In_Bi in free-standing monolayer BiOCl was studied in r2SCAN+rVV10 (remark: not checked against measurements), where its formation energy in the 0 charge state from solid In and solid Bi equals -0.27 eV. a Ga vacancy with added H near the interface of amorphous Al2O3 on amorphous InGa3Zn2O8 (2.2 Å into the amorphous InGa3Zn2O8 from interface 1) was studied in HISS (remark: one site in one model; a metastable level in HSE06; the defect moves or rebonds away from this site; includes a wider rearrangement of the stack; the same calculation in HSE06 missed its lab check), where its (0/-1) charge transition level above the a-InGa$_{3}$Zn$_{2}$O$_{8}$ VBM equals 2.53 eV. polar orthorhombic ZrO$_{2}$ (No. 29) with 3.12% of the anions replaced by N and 1.56% of the O sites vacant to balance charge ((001) film, ε$_{biaxial}$ = +2%, Zr$_{32}$O$_{61}$N$_{2}$ per cell) was studied in LDA (remark: not checked against measurements), where its lattice parameter a equals 5.312 Å, its cell parameter b equals 5.120 Å and its lattice constant c equals 4.984 Å. A Ga atom (bonded to 4 O; 3.31 Å from the defect) at an O vacancy (charge 0; the missing O was bonded to 2 In and 1 Ga; nearest metals Ga at 1.6 Å, In at 1.8 Å, In at 2.4 Å, Ga at 3.3 Å and Zn at 3.4 Å) in amorphous InGaZnO4 (cooled at 3 K/ps) was studied in r2SCAN (remark: not checked against measurements; a learned potential made the glass; with the core hole its sign may differ), where its initial-state Ga 1s core-level binding energy shift relative to the Ga average in the defect-free film equals 0.03 eV and its initial-state Ga 1s core-level binding energy shift relative to the same atom in the defect-free structure equals -0.03 eV. Within r2SCAN+rVV10, wurtzite AlN co-doped with 12.5% Mg and 12.5% Zr on the cation sublattice, with the dopants filling adjacent basal planes one after another (no external stress, supercell composition Al$_{36}$Mg$_{6}$Zr$_{6}$N$_{48}$, one polar domain) is found to have a piezoelectric tensor component e33 at fixed internal coordinates of -0.55 C/m2, an e33^int of 1.88 C/m2 and a clamped-ion C33 of 413 GPa. atomic Cl adsorbed on Si-terminated C49-TiSi2(021) (axes a < c < b) was studied in optB88-vdW//rev-vdW-DF2 (remark: the same calculation in rev-vdW-DF2 missed its lab check on binding energies), where its Gibbs adsorption energy within the harmonic approximation at 200 °C and 10 Pa equals -2.70 eV, its Gibbs adsorption energy within the harmonic approximation at 300 °C and 10 Pa equals -2.49 eV and its Gibbs adsorption energy within the harmonic approximation at 400 °C and 10 Pa equals -2.29 eV. Within r2SCAN, Ca on Ga's site at the I1 stacking fault on (0001) in GaN in P63mc (charge -1) (remark: not checked against measurements) is found to have a dopant segregation energy at the site closest to the fault plane, taken from the side of the polar fault with the lower dopant energy, negative values meaning segregation is favored of 0.077 eV and a dopant segregation energy at the most favorable site near the fault, taken from the side of the polar fault with the lower dopant energy, negative values meaning segregation is favored of 0.001 eV. ZrO$_{2}$ (polar orthorhombic Pca2₁) doped with Co on 6.25% of the cation sublattice and charge-balanced by vacancies on 3.12% of O sites (unstressed, one Zr$_{30}$Co$_{2}$O$_{62}$ SQS, +P to −P along the lowest unconstrained path located, 32 f.u. switched) was studied in r2SCAN+rVV10, where its volume per cation site at the transition state equals 33.82 Å³ and its calculated band gap E$_{g}$ (at the transition state) equals 2.17 eV. Within scalar-relativistic Hartree-Fock, the isolated neutral Ne–Pb diatomic system (lowest-energy state found, zero impact parameter, as a function of c.m. collision energy) (remark: not checked against measurements; lacks spin-orbit coupling, which matters here) is found to have a classical turning point at 1 eV of 2.169 Å, a classical turning point at 3 eV of 1.866 Å, a classical turning point at 10 eV of 1.556 Å, a classical turning point at 30 eV of 1.295 Å and a classical turning point at 100 eV of 1.024 Å. Within HSE06 on r2SCAN geometries, an O atom (bonded to 1 In, 1 Ga and 2 Zn; 2.62 Å from the defect) at interstitial H (charge -1; as H on metal; nearest metals Ga at 1.6 Å, Zn at 2.5 Å, Ga at 2.7 Å, In at 2.9 Å and In at 3.3 Å) in amorphous 1:4:1 indium-gallium-zinc oxide (remark: such values missed their lab check; a learned potential made the glass; usually not the lowest form at this charge) is found to have a ¹⁷O NMR quadrupolar coupling parameter C_Q of -3.38 MHz. Within non-spin-polarized r2SCAN+rVV10//rev-vdW-DF2 in VASP, the loss of one H atom from adsorbed CHNH to the Ru(10$\bar{1}$1) surface, leaving HCN* and H* (remark: the same calculation in rev-vdW-DF2 missed its lab check; these minima needn't be the lowest) is found to have a forward barrier height from the neighboring reactant-side minimum to the saddle point of 1.171 eV and a reverse barrier from the local minimum just after the transition state of 1.091 eV. the gas-phase dissociative ionization e⁻ + n-C4F9 → 1-C4F8⁺ + F + 2 e⁻ (parent molecule: nonafluorobutyl radical) was studied in ωB97M-V//ωB97X-D3(BJ) (remark: not checked against measurements), where its thermochemical threshold at 0 K equals 12.66 eV. An O atom (bonded to C, and to Si of the surface) of intact adsorbed acetone on dehydrated a-SiO$_{2}$ (strained, exposed Si sites, 1.4 free OH nm⁻²) (adsorbate coverage of 0.69 per nm²) was studied in r2SCAN ΔSCF on r2SCAN+rVV10 geometries (remark: not checked against measurements; one small patch, and a learned potential made the glass; the surface is metastable, as it has a lower form; at best metastable, as a reacted form is lower; less sure, as electrons probably drifted into a level that the hole pulls down), where its core-level O 1s binding-energy shift (relative to O bonded to C in gaseous acetone) equals 2.55 eV and its final-state (screening) part of the O 1s shift (relative to O bonded to C in gaseous acetone) equals -1.05 eV. An In atom (bonded to 5 O; 3.72 Å from the defect) at an O vacancy holding one H (charge +1; as H on metal; the missing O was bonded to 1 In and 3 Zn; nearest metals Zn at 1.8 Å, In at 2.1 Å, Zn at 2.4 Å, Zn at 2.4 Å and In at 3.6 Å) in amorphous 5:1:6 indium-gallium-zinc oxide was studied in r2SCAN (remark: not checked against measurements; a learned potential made the glass; without the cell's charged background, about 0.2 eV higher per unit of positive charge; with the core hole its sign may differ), where its initial-state In 1s core-level binding energy shift relative to the In average in the defect-free film equals 0.37 eV and its initial-state In 1s core-level binding energy shift relative to the same atom in the defect-free structure equals 0.03 eV. a single Ru adatom on bare θ-TaN(0001), ending in Ta was studied in transition-state theory on RPBE with rev-vdW-DF2's prefactor (remark: the same calculation in r2SCAN+rVV10 missed its lab check on barriers), where its single-path hopping rate in the most favorable direction at 25 °C equals 560000 s⁻¹, its single-path hopping rate in the most favorable direction at 100 °C equals 1.2e+07 s⁻¹, its single-path hopping rate in the most favorable direction at 250 °C equals 4.1e+08 s⁻¹ and its single-path hopping rate in the most favorable direction at 400 °C equals 2.9e+09 s⁻¹. the (110) facet of CoSi$_{2}$, Co/Si-terminated, with adsorbed CH (supercell area of 1.21 nm²) was studied in RPBE//rev-vdW-DF2 (remark: not checked against measurements), where its average formation energy per adsorbed species at 0.8 per square nanometre, relative to CH$_{4}$ and H$_{2}$ in the gas phase equals 1.36 eV, its average formation energy per adsorbed species at 2.5 per square nanometre, relative to CH$_{4}$ and H$_{2}$ in the gas phase equals 1.55 eV and its average formation energy per adsorbed species at 4.9 per square nanometre, relative to CH$_{4}$ and H$_{2}$ in the gas phase equals 1.62 eV. Within harmonic transition-state theory on RPBE//rev-vdW-DF2, cyclo[C(CHCH)CHCHCHCHCH]* + O* → cyclo[C(CCH)CHCHCHCHCH]* + OH* on Mo(110) is found to have a 200 °C forward rate constant per site at unit coverages, log10(k/s⁻¹) of -6.0, a 300 °C forward rate constant per site at unit coverages, log10(k/s⁻¹) of -2.6, a 400 °C forward rate constant per site at unit coverages, log10(k/s⁻¹) of -0.2 and a log10 k$_{b}$ (s⁻¹ per site, unit coverages) at 300 °C of 1.3. Within r2SCAN, the O-site N dopant in amorphous InGaZnO (In/Ga/Zn = 2/1/2) (remark: a learned potential made the glass; not checked against measurements, and a related check on crystals missed) is found to have a standard deviation over sites of the Fermi level at which charge states +1 and -1 have equal formation energy of 0.25 eV and a standard deviation σ of the site-resolved (+1/-1) charge-state transition levels referenced to the valence-band maximum of 0.28 eV. Within LDA, Hf$_{0.5}$Zr$_{0.5}$O$_{2}$:Ti (6.25 cat%) in the monoclinic P21/c phase (coherent with the (001) plane of the polar phase at 0% biaxial strain, in its own most stable orientation, one SQS supercell (Hf$_{15}$Zr$_{15}$Ti$_{2}$O$_{64}$)) (remark: not checked against measurements) is found to have a mean static k value at fixed strain of 19.6, a static permittivity normal to the film at fixed strain, with its long axis along the film's normal and its twofold axis in the film's plane of 15.9, an ε$_{∞}$ (mean) of 5.31, a lowest principal clamped static permittivity ε^S of 15.6, an intermediate principal low-frequency dielectric constant at constant strain, ionic plus electronic of 20.9 and a largest principal static dielectric constant at fixed strain of 22.2. Within r2SCAN, a Zn atom (bonded to 4 O; 3.14 Å from the defect) at interstitial H (charge -1; as a hydroxyl; nearest metals In at 2.7 Å, In at 2.8 Å, In at 2.9 Å, Ga at 2.9 Å and Zn at 3.1 Å) in amorphous 3:1:1 indium-gallium-zinc oxide (remark: not checked against measurements; a learned potential made the glass; it may ionize in a larger cell; metals trap two of the electrons, and in HSE06 such forms are almost never as stable as charge +1; includes a lasting rearrangement of the glass; without the cell's charged background, about 0.2 eV higher per unit of positive charge; with the core hole its sign may differ) is found to have an initial-state Zn 1s core-level binding energy shift relative to the Zn average in the defect-free film of 0.00 eV and an initial-state Zn 1s core-level binding energy shift relative to the same atom in the defect-free structure of -0.04 eV. An O atom (bonded to 3 Ga; 3.23 Å from the defect) at interstitial H (charge +1; as a hydroxyl; nearest metals Ga at 2.4 Å, Ga at 2.5 Å, Ga at 2.7 Å, Ga at 3.1 Å and Ga at 3.3 Å) in Ga$_{2}$O$_{3}$ with an amorphous structure was studied in LAK on r2SCAN geometries (remark: such values missed their lab check; a learned potential made the glass; includes a lasting rearrangement of the glass), where its ¹⁷O NMR quadrupolar coupling parameter C_Q equals 5.54 MHz. AlH$_{3}$Br* on Al-terminated Al$_{3}$Ta(110) was studied in RPBE//rev-vdW-DF2 (remark: the same calculation in rev-vdW-DF2 missed its lab check), where its energy of formation from Al(s), HBr(g) and H$_{2}$(g) equals -1.79 eV. A C atom (bonded to 3 H and N) of gaseous methyl isocyanide (CNMe) (single molecule in vacuum) was studied in r2SCAN ΔSCF on r2SCAN+rVV10 geometries, where its E$_{B}$(C 1s) (E$_{vac}$ = 0, calibrated to one experimental line) equals 293.39 eV, its shift in C 1s core ionisation energy relative to carbon attached to 4 H in CH$_{4}$ gas equals 2.55 eV, its initial-state contribution to the C 1s core-level shift relative to C bonded to 4 H in gas-phase CH$_{4}$ equals 2.67 eV and its final-state effect on the C 1s core-electron binding energy shift from C bonded to 4 H in gaseous CH$_{4}$ equals -0.12 eV. (cyclopentadienyl)tris(dimethylamido)hafnium adsorbed on a full inhibitor layer of butanoic acid (bound by nPrCOOH + OH* → C4H7O2* + H2O; 5.0 per nm²) on amorphous HfO$_{2}$ surface bearing 6.7 OH groups per nm² (surface cell area 1.19 nm²) was studied in transition-state theory on ωB97M-V//r2SCAN+rVV10 (remark: not checked against measurements; one patch of a glass that a learned potential made; with estimated vibrations), where its molecular desorption activation energy from the local Arrhenius slope at 250 °C equals 0.86 eV, its log10(k$_{des}$/s⁻¹) for molecular desorption at 150 °C equals 8.8, its log10(k$_{des}$/s⁻¹) for molecular desorption at 250 °C equals 10.8 and its log10(k$_{des}$/s⁻¹) for molecular desorption at 350 °C equals 12.1.